crystal; symmetry; case; functional; remark; solute–vacancy binding enthalpy at 0 K (positive when the pair is bound) [eV]
HfB2 (hafnium diboride); P6/mmm; vacancy-assisted Sc migration, replacing hafnium, with a hafnium-site vacancy as its partner; RPBE on r2SCAN geometries; "not checked against measurements; may not be converged with the cell's size"; -0.17